Computed values

Boltzmann equation in PET-OMat, on a structure that the potential relaxed and DFT didn't run on monoclinic NiCsO2 (C2/c, #15), temperature: 300 finished: mean relative phonon linewidth at room temperature (BTE, machine-learning potential) = 28.43 %
r²SCAN run on tetragonal Mn2Si3(102) slab (P-4c2, #116) (remark: perhaps lowered by a distortion) finished: surface formation energy = 1.29 J/m2